Computed values

a-InGaZnO (In:Ga:Zn = 2:1:2), Zn atom (bonded to 4 O; 3.97 Å from the defect) at interstitial H (charge -1; as H on metal; nearest metals Zn at 1.6 Å, Zn at 1.7 Å, Ga at 2.8 Å, Zn at 3.3 Å and Ga at 3.3 Å)
functional: r²SCAN
remark: not checked against measurements; a learned potential made the glass; usually not the lowest form at this charge; without the cell's charged background, about 0.2 eV higher per unit of positive charge; with the core hole its sign may differ
initial-state Zn 1s core-level binding energy shift relative to the Zn average in the defect-free film: 0.60 eV
initial-state chemical shift of the Zn 1s XPS binding energy from the same atom's defect-free value: 0.13 eV

V_O with 2 added H near the a-Al2O3/a-SiO2 interface, 2.1 angstroms inside the Al2O3 (amorphous) from interface 1
functional: r²SCAN
remark: one site in one model; not checked against measurements
binding energy relative to 2 separated H interstitials 2.1 Å deep in amorphous Al2O3 (positive for binding), with the Fermi level at the a-Al2O3 CBM: -0.34 eV

third intermediate in the aqueous cleavage of the Si-N bond of Si(NHSiH3)(NH2)2-NHSiH3 (a cluster model of silicon nitride) by HF, 3 further explicit waters, etchant at 1 mol/L, associative path; at this point: adduct
functional: ωB97M-V/SMD//B3LYP-D4
WBI of the Si–N bond to the leaving group: 0.38
IAO partial charge of the central Si: 1.76 e
net atomic charge of the leaving N from IAO population analysis: -0.95 e
Wiberg index of the Si–F bond just formed: 0.47

cubic SrTiO3 in Pm-3m, Ni on Sr's site
functional: HSE
r_min(Ni–O), charge state q = +2: 1.75 angstrom
displacement of Ni from the lattice site in charge state +2: 1.18 angstrom
r_min(Ni–O), charge state q = +1: 1.92 angstrom
displacement of Ni from the lattice site in charge state +1: 1.10 angstrom
r_min(Ni–O), charge state q = 0: 1.93 angstrom
displacement of Ni from the lattice site in charge state 0: 1.18 angstrom

zinc-blende SiGe in F-43m, interstitial Zn, an ordered alloy, in its lowest form at each charge
functional: r²SCAN
remark: not checked against measurements
(+/0) CTL above the VBM: 0.24 eV
pressure derivative of the (+1/0) level position above the valence-band maximum: -1 meV/GPa
pressure derivative of the (+1/0) level depth below the conduction-band minimum: -17 meV/GPa

Ga2O3 in the amorphous state, O atom (neighbours Ga at 1.85 Å (which has 4 O), Ga at 1.86 Å (4 O), Ga at 1.88 Å (4 O)), melt-quench model no. 2, without defects, 1 eV smearing, energy calibration from the experimental ZnO peak position
functional: r2SCAN with a full core hole
remark: not checked against measurements; a learned potential made the glass
cross section at the 1st of 3 maxima in the O K-edge NEXAFS spectrum: 1.27 Mb
X-ray absorption cross-section σ at the 2nd of 3 O K-edge peaks: 0.82 Mb
O K-edge XANES peak cross-section (peak 3 of 3): 0.83 Mb

V_O in a stack of (010) m-HfO2 between Mo(110) electrodes, mixed Hf/Mo site (2 Hf, 1 Mo), 2.2 Å from the electrode's outermost plane at interface 2, 9.4×10¹³ cm⁻²
functional: LAK
remark: one site in one model; only its sign was checked against measurements
change in the barrier to electrons at the gate electrode (positive when the effective work function goes up): -0.02 eV

the reaction Al(CH3CH(CH2)CH3)3* → Al(CH3CH(CH2)CH3)2* + CH3CH(CH2)CH3* on Al-terminated θ-CuAl2(001)
functional: optB88-vdW//rev-vdW-DF2
remark: the same calculation in rev-vdW-DF2 missed its lab check; no saddle, as the path falls straight to the products
energy of the highest point on the proposed path relative to the adsorbed reactant: 0.19 eV
E_max(proposed path) − E(gas-phase reactant): -1.27 eV

C2H6 adsorbed on (10-11)-oriented ε-TaN terminated by nitrogen atoms
functional: detailed balance with unit sticking on rev-vdW-DF2
remark: this method missed its lab check on binding energies
log10(k_des/s⁻¹) at 200 °C: 9.6
log10(k_des/s⁻¹) at 300 °C: 10.6
log10(k_des/s⁻¹) at 400 °C: 11.2

clean Si(001)-(2×1) apart from the reaction site, reaction AsH2* → AsH* + H* (decomposition of an adsorbed fragment; the group's H moves to a surface Si atom that is bonded to its site, and its As atom bonds to a surface Si atom that is bonded to its site) at neighbouring atoms of two dimers in one row (Si-AsH2 and Si-H), in-plane supercell area 2.36 nm²
functional: transition-state theory on RPBE//r2SCAN+rVV10
remark: r2SCAN+rVV10 missed its lab check on barriers; a state with two lone dangling bonds may have a lower, spin-polarized form; the reference surface isn't in its lowest form
log10 of the rate constant in s⁻¹ at 400 °C: 10.0
log10 of the rate constant in s⁻¹ at 600 °C: 10.5
log10 of the rate constant in s⁻¹ at 800 °C: 10.9
log10 of the rate constant in s⁻¹ at 1000 °C: 11.1

CsCl-type NiAl(110) + 4.3 Cl/nm² (random deposition, annealed), mean over 2 configurations, 93 Å² surface unit cell
functional: r²SCAN
mean Al-Cl bond length between added atoms and substrate: 2.33 angstrom
mean Ni-Cl bond length between added atoms and substrate: 2.42 angstrom

splitting of chemisorbed AlF2I into adsorbed AlF2 and an iodine adatom on Al-terminated Al3Ta(110)
functional: r2SCAN+rVV10//rev-vdW-DF2
remark: the same calculation in rev-vdW-DF2 missed its lab check
activation energy from the adsorbed reactant: 0.66 eV
E_TS relative to the gas-phase reactant: -2.13 eV

CH3CH2CH2C_ads on tungsten (110)
functional: RPBE//rev-vdW-DF2
remark: the same calculation in rev-vdW-DF2 missed its lab check
formation energy ΔE_f with respect to gaseous CH4 and H2: 2.76 eV

pristine α-Al2O3(0001), ordered monolayer of the thiol C2H6S (R-SH → RS* + H*, R = ethyl, H* on a surface anion)
functional: BEEF-vdW on rev-vdW-DF2 geometries
remark: not checked against measurements; a small difference, which magnifies errors
grafting energy per additional molecule between grafting densities of 2.56 and 3.41 nm⁻² (negative = favourable): -1.2 eV
grafting energy per additional molecule between grafting densities of 3.41 and 5.11 nm⁻² (negative = favourable): -1.3 eV

Ga-substituted wurtzite Al0.67Sc0.33N (8.33% cation-site substitution), stress-free, Al28Sc16Ga4N48 SQS supercell, one configuration
functional: LDA
remark: the same calculation in r2SCAN+rVV10 missed its lab check
high-frequency dielectric constant perpendicular to the c axis: 5.45
high-frequency dielectric constant parallel to the c axis: 5.75

gas-phase dissociative ionization e⁻ + ZnMeF → ZnMe + F⁺ + 2 e⁻
functional: CCSD(T)//ωB97X-D3(BJ)
remark: not checked against measurements
0 K thermochemical limit for the reaction: 22.96 eV

amorphous In-Ga oxide (In:Ga = 3:1), Ga atom (bonded to 4 O; 3.74 Å from the defect) at an O vacancy (charge +2; the missing O was bonded to 4 In; nearest metals In at 2.3 Å, In at 2.3 Å, In at 2.5 Å, In at 3.0 Å and In at 3.2 Å)
functional: HSE06 on r2SCAN geometries
remark: such values missed their lab check; a learned potential made the glass; includes a lasting rearrangement of the glass
C_Q(⁷¹Ga): 13.8 MHz

Ru_3/Ge(100)-p(2×2), clean, asymmetric dimers, minimum-energy geometry found, adsorbate–surface reaction allowed
functional: rev-vdW-DF2
remark: the same calculation in r2SCAN+rVV10 missed its lab check; an atom lies within the surface; may include a change of the surface itself; it reacts with the surface, and a lower structure may well be missing
energy gain per atom on clustering of isolated adatoms (positive if clustering is favorable): 1.81 eV

WSe2 monolayer, recoil ejection of Se from the surface, Se knocked outward at 0° to the surface normal, no atom higher, 3 Se-W bonds to the substrate, 1.51 nm² supercell at 0 K
functional: r²SCAN
remark: not checked against measurements
rigid dissociation energy for loss of neutral Se (no atoms relaxed): 5.82 eV

reaction SiH3OCH(CH2N(CH3)2)(CH3)* → dmap* + SiH3* on Ni/Si-terminated NiSi(010) (axes b < a < c), dmap: 1-dimethylamino-2-propoxide
functional: harmonic transition-state theory on RPBE//rev-vdW-DF2
remark: the saddle has no imaginary mode on a rigid slab; the barrier may be too low, as DFT didn't follow the whole path; it probably has a faster way to split
log10 of the reaction probability per gas-surface collision at 300 °C: -10.1

the reaction Ru(CH2CHCHCH2)(PhEt)* → Ru(cyclo[C(CHCH3)CHCHCHCHCH])(CH2CHCHCH2)* + H* on Ru(0001) precovered with 10.1 H per nm², 1.59 nm² cell, PhEt: ethylbenzene
functional: harmonic transition-state theory on rev-vdW-DF2
remark: this method missed its lab check on clean surfaces' barriers; the search may have missed a lower arrangement of the layer; may be too fast, as any rise to the separated fragments isn't counted
log10(k_f/s⁻¹) at 200 °C: 9.0
log10(k_f/s⁻¹) at 300 °C: 9.6
log10(k_f/s⁻¹) at 400 °C: 10.0
log10 of the probability of reaction per impinging gas molecule at 300 °C, provided the layer does not block it: 0.0

gas-phase dissociative ionization e⁻ + RuCpH(CO)2 → RuH(CO)2 + Cp⁺ + 2 e⁻
functional: PBE0-D3(BJ)//ωB97X-D3(BJ)
remark: not checked against measurements
0 K thermochemical limit for the reaction: 12.73 eV

bare MgO(100) surface, reaction SiMe3(NMe2) → SiMe3* + NMe2* (dissociative adsorption), in-plane supercell area 1.41 nm²
functional: r2SCAN+rVV10
bond distance of the new Si-O bond in the product state: 1.70 angstrom
bond distance of the new N-Mg bond in the product state: 2.08 angstrom

bare anatase TiO2(101), etch step *OH + *OH → *O + H2O(g) (H2O forming from OH and a neighbouring OH; once the site has reacted with 2 HCl), 1.16 nm² cell
functional: r2SCAN+rVV10
remark: not checked against measurements
desorption energy of the volatile product: 0.76 eV

adsorbed NH2 + adsorbed O → adsorbed NH + adsorbed OH on Si-terminated tetragonal MoSi2(112)
functional: harmonic transition-state theory on r2SCAN+rVV10//rev-vdW-DF2
remark: the same calculation in rev-vdW-DF2 missed its lab check on barriers; a much lower path may exist
log10 of the forward rate constant in s⁻¹ at 200 °C, per site at unit coverages: 0.8
log10 of the forward rate constant in s⁻¹ at 300 °C, per site at unit coverages: 2.7
log10 of the forward rate constant in s⁻¹ at 400 °C, per site at unit coverages: 4.1
lg(k_rev/s⁻¹) at 300 °C, site-normalised, unit coverages: 2.6

bare RuAl(110) surface, C atom (bonded to H and 2 C, and to Ru of the surface; one of 2 alike) of intact adsorbed CoCp2, θ = 1.00 nm⁻²
functional: RPBE ΔSCF on r2SCAN+rVV10 geometries
remark: not checked against measurements; partly dissociated, with a bond stretched by over 18%; at best metastable, as a reacted form is lower
C 1s chemical shift from carbon bonded to 4 H in the free CH4 molecule, vacuum-referenced by adding the adsorbate-free surface's work function: -2.30 eV

ligand-exchange equilibrium [SiO(OH)3]⁻ + H4SiO4 ⇌ [Si(H2SiO4)(OH)3]⁻ + H2O in water, ligand, in any protonation state: silicate
functional: r2SCAN-D4/SMD//B3LYP-D4 with 12 explicit outer waters
remark: not checked against measurements, and ωB97M-V/SMD's mean absolute error on binding constants is 1.8 log units
log10(K_eq) at T = 25 °C: 1.8

a-InGaZnO (In:Ga:Zn = 2:3:1), O atom (bonded to 2 In and 1 Ga; 2.66 Å from the defect) at interstitial H (charge -1; as a hydroxyl; nearest metals Zn at 2.4 Å, In at 2.5 Å, In at 2.5 Å, In at 2.6 Å and In at 2.9 Å)
functional: HSE06 on r2SCAN geometries
remark: such values missed their lab check; a learned potential made the glass; metals trap two of the electrons, and in HSE06 such forms are almost never as stable as charge +1; includes a lasting rearrangement of the glass
¹⁷O C_Q: 5.52 MHz

cleavage of the Si–O bond in Si(CH3)2(OH)-OH, a molecular model of low-k organosilicate glass, by aqueous H3PO4, 1 M etchant, +3 explicit H2O, direct reaction, no adduct formed
functional: ωB97M-V/SMD//B3LYP-D4
remark: this method missed its lab check
ΔG‡(25 °C, largest rise from reactants or any earlier minimum): 90.1 kJ/mol
log10(k_Eyring/s⁻¹) per bond at 25 °C with 1 mol/L etchant: -3.0
base-10 logarithm of the second-order rate constant per bond in L/(mol·s) from the Eyring equation at 25 °C and infinite dilution: -3.0

polar orthorhombic (Pca21) HfO2 with Ta on 3.12% of the cation sites and N on 1.56% of the anion sites, stress-free, one quasi-random Hf31TaO63N cell
functional: r²SCAN
remark: not checked against measurements
a-axis lattice parameter: 5.246 angstrom
lattice constant b: 5.025 angstrom
c lattice parameter: 5.058 angstrom

GaAs, gallium-site iron, 1×10^20 uncharged defects per cm³, each with 5 unpaired electrons
functional: r2SCAN + T-matrix and Boltzmann transport
remark: this method missed its lab check; leaves out scattering by the defect's spin or reorientation; the change in the bonds probably reaches beyond the atoms calculated
mean phonon-defect scattering rate τ⁻¹ at 0.5 THz from the force-constant perturbation V_K alone: 0.015 ns⁻¹
mean phonon-defect scattering rate τ⁻¹ at 1 THz from the force-constant perturbation V_K alone: 0.28 ns⁻¹
mean phonon-defect scattering rate τ⁻¹ at 1.5 THz from the force-constant perturbation V_K alone: 1.8 ns⁻¹
mean phonon-defect scattering rate τ⁻¹ at 2 THz from the force-constant perturbation V_K alone: 8.3 ns⁻¹
mean phonon-defect scattering rate τ⁻¹ at 3 THz from the force-constant perturbation V_K alone: 17 ns⁻¹
mean phonon-defect scattering rate τ⁻¹ at 4 THz from the force-constant perturbation V_K alone: 3.0 ns⁻¹

Au in Fm-3m, Y on Au's site at the intrinsic stacking fault on (111)
functional: r2SCAN (VASP)
remark: not checked against measurements
segregation energy at the site closest to the fault plane (negative = bound): -0.032 eV